DFT results

| formula | symmetry | method | remark | enthalpy of mixing ΔH<sub>mix</sub> from the P4/mmm end members Y<sub>2</sub>ZnIn and Lu<sub>2</sub>ZnIn [meV/atom] |
|---|---|---|---|---|
| YLuZnIn | I4/mmm | rev-vdW-DF2 | doubtful: it includes the strain energy of another functional's geometry | -1.753 |